P diffusion in bulk fcc Ir; PBEsol (remark: the same calculation in r2SCAN missed its lab check); energy of the substitutional P above the most stable state of P there: 0.00 eV; energy of the pair of substitutional P and a vacancy on Ir sites above the most stable state of P there: 1.00 eV
P diffusion along the Σ9 (114)[1-10] STGB in bcc Mo; PBEsol (remark: the same calculation in r2SCAN missed its lab check); energy of the substitutional P above the most stable state of P there: 0.00 eV; energy of the P interstitial or interstitialcy above the most stable state of P there: 0.26 eV